{"formula": "formation of CpNiH and AlH2(CH2CHCH2) from CpNi(allyl) and AlH3 by gas-phase ligand exchange", "xc": "ωB97X-D3(BJ)", "interatomic distance R(Ni-H) of the newly created bond in the first product [angstrom]": 1.54, "Ni-H Mayer BO (bond formed, product 1)": 0.97, "partial atomic charge (Hirshfeld) on Ni in product 1 [e]": 0.21, "Al-C bond length in the second product (bond formed by the reaction) [angstrom]": 2.01, "Al–C Mayer bond order in the second product (new bond)": 1.56, "Hirshfeld charge on Al in the second product [e]": 0.39}